{"compound": "MoO3", "space_group": "P31c", "system": "(10-10) surface", "method": "r²SCAN+U", "surface energy [J m-2]": 0.35}
{"compound": "K3BiO", "space_group": "C2/m, #12", "system": "(131) slab", "method": "r²SCAN+rVV10", "surface energy [J m-2]": 0.32}
{"compound": "double perovskite Ca2AlTaO6", "system": "(100) slab", "method": "r²SCAN", "surface energy [J m-2]": 1.57}
{"compound": "RhCu2Be3", "space_group": "P4/mmm, #123", "system": "(110) slab", "method": "r²SCAN", "surface energy [J m-2]": 2.03}
{"compound": "LiCuI2", "space_group": "I-42d, #122", "system": "(102) slab", "method": "r²SCAN+rVV10", "surface energy [J m-2]": 0.24}
{"compound": "Sn5O6", "space_group": "P21/c, #14", "system": "(21-1) slab", "method": "r²SCAN", "surface energy [J m-2]": 0.60}
{"compound": "CuAu-type copper thiogallate", "system": "(001) slab", "method": "r²SCAN+rVV10", "surface energy [J m-2]": 0.66}
{"compound": "Fe6Al7", "space_group": "R-3m", "system": "(10-11) surface", "method": "r²SCAN", "surface energy [J m-2]": 1.89}
{"compound": "HfMoSi", "space_group": "Pnma, #62", "system": "(110) slab", "method": "r²SCAN", "surface energy [J m-2]": 2.63}
{"compound": "SrLuMgGa2S6F", "space_group": "P312", "system": "(0001) surface", "method": "r²SCAN+rVV10", "surface energy [J m-2]": 0.58}
{"compound": "Na3AlO2(O2)", "space_group": "Imma, #74", "system": "(121) slab", "method": "r²SCAN", "surface energy [J m-2]": 0.38}
{"compound": "M'-type dysprosium orthotantalate", "system": "(11-1) slab", "method": "r²SCAN", "surface energy [J m-2]": 0.99}
{"compound": "Ta2C (ditantalum carbide)", "space_group": "P63/mmc, #194", "system": "(10-12) slab", "method": "r²SCAN", "surface energy [J m-2]": 2.86}
{"compound": "Zr4BN", "space_group": "Cmmm, #65", "system": "(010) slab", "method": "r²SCAN", "surface energy [J m-2]": 1.95}
{"compound": "Zr2Si (dizirconium silicide)", "space_group": "I4/mcm, #140", "system": "(112) slab", "method": "r²SCAN+rVV10", "surface energy [J m-2]": 2.37}
{"compound": "Zr4MoGe3", "space_group": "I4/mcm, #140", "system": "(112) slab", "method": "LDA", "surface energy [J m-2]": 2.19}
{"compound": "InGaS3", "space_group": "P31c, #159", "system": "(0001) slab", "method": "r²SCAN+rVV10", "remark": "may be polar", "surface energy [J m-2]": 0.18}
{"compound": "TiIrSi", "space_group": "F-43m, #216", "system": "(110) slab", "method": "r²SCAN", "surface energy [J m-2]": 1.82}
{"compound": "Nb5WOs2", "space_group": "R-3m, #166", "system": "(02-21) slab", "method": "r²SCAN", "surface energy [J m-2]": 3.12}
{"compound": "YBiO", "space_group": "P4/nmm", "system": "(101) surface", "method": "r²SCAN", "surface energy [J m-2]": 0.46}
{"compound": "TiCdAl2As4", "space_group": "I-4, #82", "system": "(114) slab", "method": "r²SCAN", "remark": "may be polar", "surface energy [J m-2]": 0.85}
{"compound": "MoN2 (molybdenum dinitride)", "space_group": "R-3m, #166", "system": "(10-14) slab", "method": "r²SCAN+rVV10", "surface energy [J m-2]": 1.43}
{"compound": "Ta5WCrC5", "space_group": "Cm", "system": "(10-1) surface", "method": "r²SCAN", "surface energy [J m-2]": 2.22}
{"compound": "SrCa3Lu8O16", "space_group": "P-4m2, #115", "system": "(001) slab", "method": "r²SCAN", "surface energy [J m-2]": 1.18}
{"compound": "NiIrGa3", "space_group": "P3m1, #156", "system": "(02-21) slab, without spin polarization", "method": "r²SCAN+rVV10", "surface energy [J m-2]": 1.57}
{"compound": "ZrIrSi", "space_group": "Pnma, #62", "system": "(013) slab", "method": "GGA-PBEsol", "surface energy [J m-2]": 2.43}
{"compound": "LiPtPb", "space_group": "F-43m, #216", "system": "(110) slab", "method": "r²SCAN+rVV10", "surface energy [J m-2]": 0.87}
{"compound": "Ge31TcTe8Se24", "space_group": "R3m, #160", "system": "(10-11) slab", "method": "r²SCAN+rVV10", "surface energy [J m-2]": 0.30}
{"compound": "chalcopyrite magnesium silicon arsenide", "space_group": "I-42d, #122", "system": "(116) slab", "method": "r²SCAN", "surface energy [J m-2]": 0.86}
{"compound": "Hf3Zn3N", "space_group": "Fd-3m, #227", "system": "(110) slab", "method": "r²SCAN", "surface energy [J m-2]": 2.07}
{"compound": "SmCoGe2", "space_group": "Cmcm", "system": "(150) surface", "method": "r²SCAN", "surface energy [J m-2]": 1.00}
{"compound": "LaCuSb2", "space_group": "I4/mmm", "system": "(110) surface", "method": "r²SCAN", "surface energy [J m-2]": 0.81}